- SiTe2 in P2_1/c: HSE06 + SOC 600 K intrinsic carrier concentration 5e+14 cm^-3, 900 K intrinsic carrier concentration 5.1e+16 cm^-3
- LaPdScTe3 in P21/m: HSE06 + SOC 300 K intrinsic carrier concentration 2.3e+19 cm^-3, 600 K intrinsic carrier concentration 3.7e+19 cm^-3, 900 K intrinsic carrier concentration 5.9e+19 cm^-3
- YMgAl in P-62m: r2SCAN + SOC (remark: The undoped crystal's own electrons and holes change the coefficient by 10 μV/K or more up to 10²¹ per cm³ at 300 K, up to 10²¹ at 600 K and up to 10²¹ at 900 K, and the second set's often at heavier doping and lower temperature too. Those values, of which some even have their sign reversed, hang on the overlap, and on giving electrons and holes the same relaxation time. r2SCAN can close a real gap. HSE06 gives these bands no gap) 300 K intrinsic carrier concentration 4.1e+20 cm^-3, 600 K intrinsic carrier concentration 4.8e+20 cm^-3, 900 K intrinsic carrier concentration 6.1e+20 cm^-3
- CaCuScSeS2 in Cmcm: r2SCAN + SOC (remark: The undoped crystal's own electrons and holes change the coefficient by 10 μV/K or more up to 10¹⁸ per cm³ at 900 K, and the second set's often at heavier doping and lower temperature too. Those values hang on the gap, and on giving electrons and holes the same relaxation time. r2SCAN usually makes a gap too narrow. HSE06 gives these bands a gap of 1.64 eV) 600 K intrinsic carrier concentration 7.4e+15 cm^-3, 900 K intrinsic carrier concentration 3.8e+17 cm^-3
- InGaAsP in R3m: HSE06 + SOC 300 K intrinsic carrier concentration 1.3e+13 cm^-3, 600 K intrinsic carrier concentration 1.8e+16 cm^-3, 900 K intrinsic carrier concentration 2.9e+17 cm^-3
- Sr3GeN3 in R-3: r2SCAN + SOC (remark: The undoped crystal's own electrons and holes change the coefficient by 10 μV/K or more up to 10¹⁹ per cm³ at 600 K and up to 10²⁰ at 900 K, and the second set's often at heavier doping and lower temperature too. Those values, of which some even have their sign reversed, hang on the gap, and on giving electrons and holes the same relaxation time. r2SCAN usually makes a gap too narrow. HSE06 gives these bands a gap of 0.79 eV) 300 K intrinsic carrier concentration 1.3e+16 cm^-3, 600 K intrinsic carrier concentration 2.3e+18 cm^-3, 900 K intrinsic carrier concentration 1.7e+19 cm^-3
- AgCuS in Pnma: r2SCAN + SOC (remark: The undoped crystal's own electrons and holes change the coefficient by 10 μV/K or more up to 10¹⁸ per cm³ at 600 K and up to 10¹⁹ at 900 K, and the second set's often at heavier doping and lower temperature too. Those values, of which some even have their sign reversed, hang on the gap, and on giving electrons and holes the same relaxation time. r2SCAN usually makes a gap too narrow. HSE06 gives these bands a gap of 1.23 eV) 300 K intrinsic carrier concentration 1.2e+14 cm^-3, 600 K intrinsic carrier concentration 2.3e+17 cm^-3, 900 K intrinsic carrier concentration 4.1e+18 cm^-3
- AsSe2 in C2/m: HSE06 + SOC 600 K intrinsic carrier concentration 2.8e+15 cm^-3, 900 K intrinsic carrier concentration 1.7e+17 cm^-3
- Pd3P2S8 in P-3m1: r2SCAN + SOC 900 K intrinsic carrier concentration 1.7e+16 cm^-3
- SrCuScSe2S in Cmcm: HSE06 + SOC 900 K intrinsic carrier concentration 3.3e+15 cm^-3
- HgTe in P3_221: r2SCAN + SOC (remark: The undoped crystal's own electrons and holes change the coefficient by 10 μV/K or more up to 10¹⁸ per cm³ at 600 K and up to 10¹⁹ at 900 K, and the second set's often at heavier doping and lower temperature too. Those values, of which some even have their sign reversed, hang on the gap, and on giving electrons and holes the same relaxation time. r2SCAN usually makes a gap too narrow. HSE06 gives these bands a gap of 0.89 eV) 600 K intrinsic carrier concentration 1.2e+17 cm^-3, 900 K intrinsic carrier concentration 2.1e+18 cm^-3
- wurtz-kesterite Ag2CdSnS4: HSE06 + SOC 900 K intrinsic carrier concentration 2.3e+15 cm^-3
- Ba2BiInS5 in Cmc2_1: r2SCAN + SOC 900 K intrinsic carrier concentration 5.7e+15 cm^-3
- PbSn3Te4 in Cmmm: HSE06 + SOC 300 K intrinsic carrier concentration 9.9e+17 cm^-3, 600 K intrinsic carrier concentration 4.3e+18 cm^-3, 900 K intrinsic carrier concentration 1.3e+19 cm^-3
- Ag2BeSnTe4 in I-42m: r2SCAN + SOC (remark: The undoped crystal's own electrons and holes change the coefficient by 10 μV/K or more up to 10²⁰ per cm³ at 300 K, up to 10²⁰ at 600 K and up to 10²¹ at 900 K, and the second set's often at heavier doping and lower temperature too. Those values, of which some even have their sign reversed, hang on the overlap, and on giving electrons and holes the same relaxation time. r2SCAN can close a real gap) 300 K intrinsic carrier concentration 6.1e+19 cm^-3, 600 K intrinsic carrier concentration 9.5e+19 cm^-3, 900 K intrinsic carrier concentration 1.5e+20 cm^-3
- BaAu2SnS4 in I222: r2SCAN + SOC (remark: The undoped crystal's own electrons and holes change the coefficient by 10 μV/K or more up to 10¹⁸ per cm³ at 900 K, and the second set's often at heavier doping and lower temperature too. Those values hang on the gap, and on giving electrons and holes the same relaxation time. r2SCAN usually makes a gap too narrow. HSE06 gives these bands a gap of 1.46 eV) 600 K intrinsic carrier concentration 2.1e+15 cm^-3, 900 K intrinsic carrier concentration 1.1e+17 cm^-3